B2 Co1 O6 Sn1 (R-3, #148), Bi-for-Sn substitution (Bi_{Sn}), 1 out of 4 by PBEsol → ΔE_sub 1.50 eV
Al3 As2 Ga1 Sb2 (Amm2, #38) by LDA → conduction-band effective mass 0.06 mₑ
ordered In0.75Ga0.25Se (Pm, #6) by HSE06@PBE → theoretical lowest direct bandgap 1.057 eV
ordered PtS1.5Se0.5 (P2/m, #10), freestanding sheet, 2 ML by HSE06+D3 → avg. NN distance r_NN 2.387 Å, distance between the outermost atomic planes 8.175 Å, average layer-to-layer distance 5.340 Å